TASK run on Ga vacancy near the interface of Al2O3 on GaN(0001), GaN side of interface 2, the N-face (000-1) of GaN facing Al2O3, 4.2 Å in, 4 N neighbours (remark: one site in one model; a metastable level in HSE06; the defect moves or rebonds away from this site; includes a wider rearrangement of the stack; not converged with the cell's size; a broken-symmetry spin state; the same calculation in HSE06 missed its lab check) finished: E(+2/+1) − EV, with EV of GaN = 0.23 eV
LDA on r2SCAN+rVV10 geometries run on 6-cation-layer free-standing (100) slab of C2/m θ-Al2O3, indices based on a 11.8 × 2.9 × 5.6 Å unit cell, 2×1 supercell, coverage of 5 H2O per 33 Å² on each side (remark: not checked against measurements) finished: 0 K formation energy E_f relative to bulk corundum (R-3c) and H2O(g) = -175.7 meV per cation, energy of the crystal that it was cut from relative to the bulk α (corundum, R-3c) phase = 127.8 meV per cation